Calculated properties

Li2SrTaNbO7 (space group Cmmm)
functional: DFT (PBE)
formation energy: -2.83 eV per atom

tetragonal cupric sulfide (space group #131)
functional: WC
remark: doubtful: it includes the strain energy of another functional's geometry
formation energy: -0.16 eV per atom
measured: CuS (hexagonal, P63/mmc): formation enthalpy -53 kJ/mol

NbSn3Te8 (space group P-6m2)
functional: PBE+D3(BJ)
formation energy: -0.10 eV per atom

tetragonal SMoO6 (space group #123)
functional: DFT (PBEsol)
remark: doubtful: it includes the strain energy of another functional's geometry
formation energy: -1.03 eV per atom

rhombohedral Co9Zr2Y (space group #160)
functional: DFT (PBE)
formation energy: -0.21 eV per atom

orthorhombic Cd2Mg2SeTe3 (space group #42)
functional: PET-OMAD-S+D3(BJ) (machine-learned potential)
formation energy: -0.58 eV per atom

HfZrTi2O8 (space group C222)
functional: DFT (PBEsol)
formation energy: -3.29 eV per atom

TiWC (space group P3m1)
functional: DFT (PBE)
remark: doubtful: it includes the strain energy of another functional's geometry
formation energy: -0.50 eV per atom

hexagonal boron arsenide (space group #194)
functional: DFT (PBE)
formation energy: 0.98 eV per atom

hexagonal Sn2CuNi3 (space group #187)
functional: DFT-LDA
formation energy: 0.00 eV per atom

cubic SnNi2Ag (space group #225)
functional: DFT (PBEsol)
formation energy: -0.10 eV per atom

monoclinic Ge2Sn2S3Se (space group #8)
functional: DFT (PBEsol)
formation energy: -0.36 eV per atom

tetragonal WO2Te (space group #123)
functional: DFT (PBE)
formation energy: -1.34 eV per atom

LaFe3Si2 (space group P6/mmm), spins ferromagnetic
functional: DFT (PBE)
formation energy: -0.42 eV per atom

Al2NP (space group P3m1)
functional: DFT-LDA
formation energy: -0.81 eV per atom

hexagonal CuNa2LiSe2 (space group #187)
functional: r2SCAN+D3(BJ)-ATM
formation energy: -1.02 eV per atom